{"compound": "LaCuOS", "space_group": "No. 129", "system": "neutral copper vacancy, Cu-rich chemical potentials", "method": "r2SCAN meta-GGA", "unrelaxed formation energy [eV]": 0.33}